Computed values

Crystal, Space group, Functional, Result
PtCa2Te, "Fm-3m, No. 225", r2SCAN meta-GGA, density 6.70 g/cc; crystal binding energy relative to isolated atoms 4.18 eV/atom
CsKCO3, P63/mmc, r2SCAN meta-GGA, ΔEf -1.90 eV/atom
PtCr3N, "Pm-3m, No. 221", DFT (PBE), density 10.42 g/cc; decomposition energy ΔEd (compound minus competing phases) -15 meV per atom; crystal binding energy relative to isolated atoms 5.02 eV/atom; density of states at the Fermi energy 0.83 per eV per atom
TiP, P63/mmc, r2SCAN meta-GGA, electron-phonon resistivity at 300 K along the direction of highest conductivity 24.81 micro-ohm cm